{"formula": "MgGeAs2", "sg": "I-42d", "xc": "DFT (LDA)", "volume [Å³/atom]": 24}
{"formula": "monoclinic Hf2Ti4C3N", "sg": "C2", "xc": "DFT (r2SCAN)", "mean distance from N to its 6 nearest neighbours [Å]": 2.161, "mean distance from C to its 6 nearest neighbours [Å]": 2.170}